Task: estimate the rev-vdW-DF2 result for the decomposition of H2O2* into OOH* and H* over Ir(111) with MeCp preadsorbed at 1.9 × 10¹⁴ cm⁻² (slab cell with a surface area of 1.61 nm²) (remark: this method missed its lab check on clean surfaces' barriers).
Answer: activation barrier from the adsorbed reactant 0.40 eV

Task: estimate the optB88-vdW//rev-vdW-DF2 result for the reaction H2* → 2 H* on Ru(10-15) precovered with 1.2 cymene per nm² (1.69 nm² cell, cymene: p-cymene) (remark: the same calculation in rev-vdW-DF2 missed its lab check on clean surfaces' barriers; an adsorbed state may be short-lived; it may split as it lands).
Answer: activation barrier from the adsorbed reactant 0.01 eV

Q: What does optB88-vdW//rev-vdW-DF2 give for the conversion of adsorbed CH3CH(CH3)OH to adsorbed CH3CH(CH2)OH plus adsorbed hydrogen on Rh(111) covered beforehand by 1.3 hfac per nm² (1.57 nm² cell, hfac: hexafluoroacetylacetonate) (remark: the same calculation in rev-vdW-DF2 missed its lab check on clean surfaces' barriers)?
A: The activation barrier from the adsorbed reactant is 0.68 eV.